DFT results

Sn2In2STe4 [P-3m1]
functional: r²SCAN+rVV10
frequency of the lowest Γ-point optical mode (negative values denote imaginary frequencies): -50.70 cm-1